Simulation summary

[r2SCANh] BaNbO₆Ta (space group P3̄): net magnetization = 0.00 μ_B/atom